## a 3-atom Ta cluster on bare rutile TiO2(110), lowest heaped or upright form
r2SCAN+rVV10 results
remark: depends on the slab's thickness
smallest Ta-Ta separation within the cluster: 2.49 Å
shortest distance to a surface O atom: 2.00 Å
net Bader charge of the cluster: 2.52 e
total Hirshfeld spin moment of the cluster: 1.0 μ_B
metal–support adhesion energy of the whole cluster, with the free cluster held in its adsorbed shape (positive if bound): 9.38 eV

## cluster of 5 Ta atoms on a MoSe₂ monolayer, most stable 3D or vertical isomer
r2SCAN+rVV10 results
smallest Ta-Ta separation within the cluster: 2.54 Å
shortest distance to a surface Se atom: 2.51 Å
net Bader charge of the cluster: 2.05 e
total Hirshfeld spin moment of the cluster: 1.4 μ_B
metal–support adhesion energy of the whole cluster, with the free cluster held in its adsorbed shape (positive if bound): 4.75 eV